DFT results

CH2NH2* → CHNH2* + H* on the Al-terminated RuAl(100) surface
functional: rev-vdW-DF2
remark: not checked against measurements
reaction energy (each species adsorbed separately): 1.13 eV

bare Ru(0001), reaction Ru(cymene)(chd) → C16H21Ru* + H* (by C-H scission; Ru(cymene)(chd) = (1,3-cyclohexadiene)(p-cymene)ruthenium) at a full inhibitor layer of acetylacetone (enol) (bound by Hacac → C5H7O2* + ½ H2; 2.5 per nm²), less one molecule per cell,, 1.57 nm² cell
functional: rev-vdW-DF2//r2SCAN+rVV10
remark: not checked against measurements; a spectator ligand has slipped on or left its metal; other bonds change too
reaction energy (from the separated reactants to the adsorbed products): -0.49 eV

Ge(100)-(2×1), with one Cl on each dimer atom, etch step (*Ge)2GeCl2 → the surface without it + GeCl2(g) (GeCl2 leaving; once the site has reacted with 1 Cl2), 1.28 nm² cell
functional: r2SCAN+rVV10
remark: not checked against measurements; includes the strain of a crowded layer
reaction energy (to the adsorbed products, before desorption): 0.66 eV

surface reaction CCO_ads → C2_ads + O_ads on single-crystal Pt(111)
functional: RPBE//rev-vdW-DF2
remark: not checked against measurements
reaction energy (each species adsorbed separately): 2.81 eV

reaction Hf(N(CH3)2)2N* → Hf(N(CH3)2)N* + N(CH3)2* on Hf/N-terminated HfN(100)
functional: RPBE//rev-vdW-DF2
remark: this method puts whole depositions too far uphill; the program warned about an electronic state
reaction energy (each species adsorbed separately): 0.72 eV

a-HfO2 slab with 6.7 surface OH per nm², reaction HfCl4 → HfCl3* + Cl* at a full inhibitor layer of ethanol (bound by EtOH + OH* → C2H5O* + H2O; 5.9 per nm²), less one molecule per cell,, cell footprint 1.19 nm²
functional: r2SCAN+rVV10
remark: not checked against measurements; one patch of a glass that a learned potential made
reaction energy (from the separated reactants to the adsorbed products): -1.00 eV

splitting of chemisorbed CO2 into adsorbed CO and an oxygen adatom on Al-terminated θ-CuAl2(001)
functional: rev-vdW-DF2
remark: not checked against measurements
reaction energy (each species adsorbed separately): -0.73 eV

SiOCH model surface of methylated a-SiO2 (2.8 Si-CH3/nm², 1.4 OH/nm²), reaction O-H* + HfCp(OMe)3 → O-Hf(OMe)3* + CpH (HfCp(OMe)3 = (cyclopentadienyl)trimethoxohafnium), cell footprint 1.45 nm²
functional: rev-vdW-DF2//r2SCAN+rVV10
remark: not checked against measurements; one patch of a glass that a learned potential made; the slab may have a lower form
reaction energy (from the separated reactants to the adsorbed products): -0.56 eV
reaction energy (from the separated reactants to the separated products): -0.30 eV
reaction energy (from the separated reactants to the separated products, with the surface annealed): -0.66 eV
desorption energy of the gaseous product: 0.25 eV

the reaction WHCl4* + H* → WCl4* + H2* on W(110)
functional: r2SCAN+rVV10//rev-vdW-DF2
remark: this method puts whole depositions too far uphill
reaction energy (each species adsorbed separately): 0.77 eV

amorphous Al2O3 with 7.2 OH per nm², reaction O-H* + MoCl5 → O-MoCl4* + HCl at a full inhibitor layer of benzenethiol (bound by PhSH + OH* → C6H5S* + H2O; 2.7 per nm²), less one molecule per cell,, 1.11 nm² cell
functional: HSE06-D3(BJ)//r2SCAN+rVV10
remark: not checked against measurements; one patch of a glass that a learned potential made; the slab has a lower form
reaction energy (from the separated reactants to the adsorbed products): -0.93 eV
reaction energy (from the separated reactants to the separated products): -0.78 eV

COH(a) → OH(a) + C(a), Ti5Si3(0001), Si/Ti termination
functional: optB88-vdW//rev-vdW-DF2
remark: not checked against measurements; the program warned about an electronic state
reaction energy (each species adsorbed separately): -2.42 eV

C6H6* + O* → cyclo[CCHCHCHCHCH]* + OH* on the Ir(211) surface
functional: rev-vdW-DF2
remark: not checked against measurements
reaction energy (each species adsorbed separately): 0.40 eV

hydroxylated wurtzite ZnO(0001), with 5.6 bridging OH per nm², reaction O-H* + SiH3(NiPr2) → O-SiH3* + HNiPr2 (first ligand exchange), 1.08 nm² cell
functional: r2SCAN+rVV10
remark: not checked against measurements; the polar slab has an unscreened field
reaction energy (from the separated reactants to the separated products): -0.09 eV
reaction energy (from the separated reactants to the separated products, at the best site found): -0.97 eV
reaction energy (from the separated reactants to the adsorbed products, before desorption): -1.20 eV
desorption energy of the gaseous product: 1.11 eV

the reaction CH3C(CH)O* → CH3CCH* + O* on Ni/Si-terminated NiSi(111)
functional: optB88-vdW//rev-vdW-DF2
remark: not checked against measurements
reaction energy (each species adsorbed separately): -0.80 eV

Si(001)-(2×1) with all other surface sites capped by H, reaction Cl* + H* → HCl(g) (recombinative desorption) at neighbouring atoms of two dimers in one row (Si-Cl and Ge-H), cell cross-section 2.36 nm² parallel to the surface
functional: r2SCAN+rVV10
remark: not checked against measurements
reaction energy (to the separated products): 2.86 eV
reaction energy (to the adsorbed products, before desorption): 2.67 eV
desorption energy of the gaseous product: 0.19 eV

SiHBr* → SiH* + Br* on the Si-terminated TaSi2(10-12) surface
functional: r2SCAN+rVV10//rev-vdW-DF2
remark: not checked against measurements; the surface itself rearranges
reaction energy (each species adsorbed separately): -0.49 eV

amorphous InGaZnO4 with an areal OH density of 6.9 groups/nm², reaction O-H* + O-SiMe2(NMe2)* → (O)2SiMe2* + HNMe2 (later ligand exchange; following O-H* + SiMe2(NMe2)2 → O-SiMe2(NMe2)* + HNMe2; the grafted Si is bonded to one O of the surface), cell cross-section 1.16 nm² parallel to the surface
functional: r2SCAN+rVV10
remark: not checked against measurements; one patch of a glass that a learned potential made
reaction energy (to the separated products, at the best site found): 0.20 eV

the reaction AlHBr* → AlBr* + H* on Al-terminated Al3Ta(110)
functional: rev-vdW-DF2
remark: this method puts whole depositions too far uphill; the surface itself rearranges
reaction energy (each species adsorbed separately): 0.58 eV

Al(CH2CHCH2)(CH3)2(a) → Al(CH3)2(a) + CH2CHCH2(a), CoAl(110), Al/Co termination
functional: r2SCAN+rVV10//rev-vdW-DF2
remark: this method puts whole depositions too far uphill; a bond is so stretched that an adsorbate may be little more than its pieces; the slab's lower magnetic state isn't used
reaction energy (each species adsorbed separately): 0.02 eV

reaction Al(N(CH3)2)(CH3)2* → Al(N(CH3)2)(CH3)* + CH3* on Al-terminated γ-TiAl(110)
functional: r2SCAN+rVV10//rev-vdW-DF2
remark: this method puts whole depositions too far uphill; the slab's lower magnetic state isn't used
reaction energy (each species adsorbed separately): 0.02 eV

reaction CH3N(C)CH2CN(CH2)CH3* + O* → CH3N(C)CH2CN(CH)CH3* + OH* on the Ni(111) surface
functional: optB88-vdW//rev-vdW-DF2
remark: not checked against measurements
reaction energy (each species adsorbed separately): 0.23 eV

the reaction Si3H8* + F* → SiH3SiH2SiH2* + HF* on Si-terminated tetragonal MoSi2(112)
functional: rev-vdW-DF2
remark: not checked against measurements
reaction energy (each species adsorbed separately): 0.82 eV

splitting of surface-bound MoO(NH3) into surface-bound Mo(NH3) and one oxygen adatom on the (001) face of beta-Mo2N terminated by molybdenum and nitrogen
functional: rev-vdW-DF2
remark: this method puts whole depositions too far uphill
reaction energy (each species adsorbed separately): 0.82 eV

decomposition CH3NCH* → CH3NC* + H* over MnP-structured RhSi (011), Si termination, axes b < a < c
functional: RPBE//rev-vdW-DF2
remark: not checked against measurements
reaction energy (each species adsorbed separately): 0.66 eV